## tetragonal CsAuBr3 perovskite [I4/mmm], (100) facet, 3.8 Å thick
PET-OMat-S (machine-learned potential) results
surface energy per unit area: 0.1 J m-2

## MgSn2As2 [R-3m], (11-20) facet, 8.1 Å thick
r²SCAN results
electron affinity (EA): 4.5 eV

## Ti5Co6Ni [Immm], (001) facet, 5.9 Å thick
GGA-PBEsol results
computed Eg: 0.0 eV

## TaPd2Zn [P4/mmm], (110) facet, 4.0 Å thick
GGA-PBEsol results
surface energy per unit area: 2.1 J m-2